crystal & space group & case & theory & remark & result \\
\hline
the reaction TaCl5* → TaCl4* + Cl* on Si-terminated TaSi2(10-12) precovered with 17.7 Ta per nm² & - & 1.53 nm² cell & harmonic transition-state theory on rev-vdW-DF2 & this method missed its lab check on clean surfaces' barriers; the layer has a lower arrangement that the search missed; the surface itself rearranges; may be too fast, as any rise to the separated fragments isn't counted & log10 of the reactive sticking coefficient at 300 °C 0.0 \\
reaction Cu(P(CH3)3)(acac)(g) + 2 Al(CH3)3(g) → CuAl(s) + Al(acac)(CH3)2(g) + P(CH3)3(g) + 4 CH3(g) & - & acac: acetylacetonate & rev-vdW-DF2 & this method missed its lab check, putting depositions too far uphill & ΔE$_{el}$ for the reaction 4.39 eV; free energy change of the reaction at 200 °C, 1 bar of each gas 2.31 eV; free energy change of the reaction at 300 °C, 1 bar of each gas 1.95 eV; free energy change of the reaction at 400 °C, 1 bar of each gas 1.60 eV \\
(10$\bar{1}$0) LaCl$_{3}$ & - & reaction La* + 3 Cl* + 2 CH3SH(g) → La vacancy + LaCl(SCH3)2(g) + 2 HCl(g) at a top La atom (originally bonded to 8 Cl), surface unit cell of 1.96 nm² & ωB97M-V//r2SCAN+rVV10 & r2SCAN+rVV10 missed its lab check on which materials etch & overall energy of reaction per atom etched 7.22 eV \\
pristine m-HfO$_{2}$(001) & - & ordered monolayer of the thiol C6HF5S (R-SH → RS* + H*, R = pentafluorophenyl, H* on a surface anion), grafting density 2.53 molecules/nm², 2 per simulation cell & rev-vdW-DF2 & this kind of calculation missed its lab check; such tilts were far too large; includes a rearrangement of the surface & average chain tilt angle with respect to the surface normal 53 ° \\
MgCl2(10-14) & - & reaction Mg(SMe2)* + 2 Cl* → Mg vacancy + MgCl2(SMe2)(g) at a top Mg atom (originally bonded to 5 Cl), 1.56 nm² cell & rev-vdW-DF2//r2SCAN+rVV10 & not checked against measurements & desorption energy of the etching product 2.98 eV \\
hydroxylated α-Al$_{2}$O$_{3}$(0001) slab carrying 15.3 bridging OH groups per square nanometer of surface & - & Al atom (bonded to 3 O, and to O of the surface) of intact adsorbed Al(OiPr)3, areal coverage of 0.73 per square nanometer & r2SCAN ΔSCF on r2SCAN+rVV10 geometries & its lab check passed, but had no case like this; its calibration, in a metal, may not carry over & BE(Al 2p3/2) relative to E$_{vac}$ of the surface prior to adsorption (single-line experimental calibration) 78.23 eV \\
bare NiSi (010) substrate (Pnma axes, b < a, c) & - & I atom (bonded to Si of the surface) of reacted TiI4 (split into I2Ti (on Ni and Si), I (on Si) and I (on Ni)), areal coverage of 0.89 per square nanometer & r2SCAN on r2SCAN+rVV10 geometries & the thin slab distorts; the surface is metastable, as it has a lower form; other products may be lower & ground-state Bader charge of I -0.42 e; atoms-in-molecules (AIM) charge on I with the core vacancy present and its charge counted 0.01 e; adsorbate's uptake of Bader electrons in response to core ionisation (overstates the charge transfer) 0.68 \\
AlAs$_{8}$Ga$_{7}$ & F$\bar{4}$3m, cubic & substitutional Re impurity at the Ga site, ordered alloy, Wyckoff position 4a, coordinated by 4 As at an average distance of 2.46 Å, chemical potentials referenced to the elemental phases & rev-vdW-DF2 with HSE06 band edges & not checked against measurements & defect formation energy with E$_{F}$ halfway between the VBM and CBM 3.13 eV; lowest-formation-energy charge state at midgap 0.00 e \\
baddeleyite (zirconium oxide) & - & substitutional Sc impurity at the Zr site adjacent to a substitutional Sc impurity at the Zr site, charge -1, spin 1/2, about C1 symmetry, nucleus: O with 2 Zr at 2.04 to 2.13 Å and 1 Sc at 2.06 Å, 2.84 Å from the atom with the most spin & HSE06 hybrid DFT & this charge is never the stable one & principal component of A(¹⁷O) with the smallest absolute value -0.55 MHz; ¹⁷O A-tensor eigenvalue of intermediate magnitude -0.84 MHz; oxygen-17 hyperfine interaction tensor eigenvalue farthest from zero -17.8 MHz; core-polarization contribution to the ¹⁷O isotropic hyperfine coupling constant 4.70 MHz \\
pristine Ir(111) & - & band of the symmetric C-H stretch of CH3 bonded to Si (3 modes per cell) at the reacting site before the step SiMe3* → SiMe2* + Me* (earlier: SiMe3(NMe2) dissociates at its bond to NMe2), 1.0 nm² supercell & r2SCAN+rVV10 & such values missed their lab check in r2SCAN+rVV10 & ω$_{harm}$ (lowest mode of the band) 2975 cm⁻¹; harmonic frequency ω of the band's highest-frequency mode 2988 cm⁻¹ \\
interstitial H near the interface of pseudomorphic Si on Si0.75Ge0.25(001) & - & 6.8 Å into the Si from interface 1, bonded to 2 Si at charge +1, bonded to 1 Si at charge -1 & HISS & one site in one model; a metastable level in HSE06; its depth differs with its charge; the same calculation in HSE06 missed its lab check & E(+1/0) − E$_{V}$, with E$_{V}$ of Si$_{0.75}$Ge$_{0.25}$ 0.94 eV \\
hafnium zirconate & Pc, monoclinic & substitutional Ti impurity at the Hf site adjacent to a substitutional Sr impurity at the Hf site, polar orthorhombic phase, Hf and Zr in alternate (001) planes, charge -1, spin 1/2, about C1 symmetry, nucleus: Hf with 7 O at 2.03 to 2.27 Å, 2.08 Å from the atom with the most spin & DD-PBE0 on HSE06 geometries & this charge is never the stable one; the isotropic part lacks core polarization & Hf-177 isotropic HFCC -24.1 MHz; ¹⁷⁷Hf anisotropic hyperfine parameter b (A∥ = a + 2b) 0.72 MHz \\
zinc-blende InP & F-43m & Be on In's site next to Se on P's site, charge 0, C3v symmetry, local vibrational mode: the 3rd highest of 4, in a phonon gap & r2SCAN meta-GGA & its lab check passed, but had no case like this; less sure, as it changed much with one k-point & harmonic wavenumber 252 cm⁻¹ \\
V2AlC & P63/mmc & Na migration by the vacancy mechanism, on Al's site, paired with a vacancy of Al & RPBE on r2SCAN geometries & not checked against measurements & vacancy–solute binding energy, positive for attraction -0.06 eV \\
Si(111):H (one H per top Si atom) after exchange of 5.2 H per nm² for F & - & one impact of a neutral 50 eV Ar atom, along the normal, straight-in line passing 1.28 Å from F (z = +1.6 Å) and 1.25 Å from Si (z = −0.1 Å), z from the top, slab at 0 K & r2SCAN meta-GGA & not checked against measurements; a longer run might end differently; one trajectory, not a mean & ΔE$_{final}$ of the relaxed Ar-holding slab and everything that left it, at rest, relative to the untouched slab plus free Ar 11.60 eV \\
a bilayer of GaSe-type Ga2SSe (S-Ga-Ga-Se from the bottom) on GaSe-type Ga2SSe (Se-Ga-Ga-S from the bottom) in AbbA CbbC stacking & - & sites lettered from the bottom, anions in capitals & DFT-LDA & not checked against measurements & VBM relative to the vacuum level above -5.699 eV; conduction band edge E$_{c}$ relative to the vacuum level on the upper side -4.003 eV \\
gallium(III) phosphide & - & P-on-Ga antisite, q = +1, S = 1/2, approximately C_3v symmetry & HSE06 hybrid DFT & - & spin population summed over all Ga atoms 0.13 electrons; spin population summed over all P atoms 0.87 electrons \\
bare β-Si3N4(0001) & - & C atom (bonded to H and 2 C, and to N of the surface) of intact adsorbed RuCp2, coverage 0.67 per nm² & HSE06 ΔSCF on r2SCAN+rVV10 geometries & not checked against measurements; the surface is metastable, as it has a lower form; partly dissociated, with a bond stretched by over 18% & core-level C 1s binding-energy shift (relative to C bonded to H, 2 C and Ru in gaseous RuCp2) 1.27 eV \\
TiSi2 & Cmcm & free-standing 1.36 nm diameter [100] nanowire, 36 atoms per repeat, as Ti12Si24 & PBEsol on rescaled r2SCAN geometries & this method missed its lab check on elements' work functions & work function 4.65 eV \\
amorphous indium zinc oxide with an atomic In:Zn ratio of 1:1 & - & O atom (bonded to 3 In and 1 Zn; to 3 In without the defect; 3.61 Å from the defect) at interstitial H (charge -1; as a hydroxyl; nearest metals Zn at 2.6 Å, Zn at 2.6 Å, In at 2.7 Å, In at 2.7 Å and Zn at 3.0 Å) & LAK on r2SCAN geometries & such values missed their lab check; a learned potential made the glass; it may ionize in a larger cell; metals trap two of the electrons, and in HSE06 such forms are almost never as stable as charge +1; includes a lasting rearrangement of the glass & ¹⁷O quadrupole coupling constant (C_Q) 4.94 MHz \\
Si–H hydrolysis step for Si(SiH$_{3}$)$_{2}$(OH)-H in water, facilitated by H$_{3}$PO$_{4}$ (silicon cluster model) & - & with 3 extra explicit water molecules and 1 M etchant, via an associative route & ωB97M-V/C-PCM//B3LYP-D4 & this method missed its lab check; the change with temperature is unreliable & base-10 logarithm of the per-bond Eyring rate in s⁻¹ at 80 °C and an etchant concentration of 1 mol L⁻¹ -5.6; base-10 logarithm of the per-bond Eyring rate in s⁻¹ at 160 °C and an etchant concentration of 1 mol L⁻¹ -4.2 \\
amorphous InGaZnO4 (cooled at 3 K/ps) & - & Ga atom (bonded to 4 O; 3.60 Å from the defect) at an O vacancy with one H 2.9 Å away (charge -1; as H on metal; the missing O was bonded to 3 In; the metals nearest to the vacant site are In at 1.9 Å, In at 1.9 Å, In at 2.0 Å, Zn at 2.9 Å and Ga at 3.5 Å) & r2SCAN meta-GGA & not checked against measurements; a learned potential made the glass; metals trap two of the electrons, and in HSE06 such forms are almost never as stable as charge +1; includes a lasting rearrangement of the glass; without the cell's charged background, about 0.2 eV higher per unit of positive charge; with the core hole its sign may differ & initial-state Ga 1s core-level binding energy shift relative to the Ga average in the defect-free film -0.55 eV; initial-state chemical shift of the Ga 1s XPS binding energy from the same atom's defect-free value -0.11 eV \\
gallium(III) arsenide & - & substitutional Mg impurity at the Ga site adjacent to an As-on-Ga antisite, charge -1, atom: As with 4 As at 2.50 to 2.62 Å, part of the defect & r2SCAN meta-GGA & - & ground-state Bader charge of As 0.22 e; shift in the QTAIM atomic charge of As from its value in the defect-free crystal 0.89 e \\
bilayer of H-WSeTe (Se-W-Te from the bottom) in AbA CbC stacking & - & atomic planes listed from the bottom, A/B/C for anions and a/b/c for cations & optB86b-vdW & not checked against measurements & dipole potential step (upper vacuum relative to lower vacuum) 1220.2 mV; interlayer shear mode frequency in the rigid-layer approximation 8.8 cm⁻¹; interlayer breathing mode of rigid layers 21.6 cm⁻¹ \\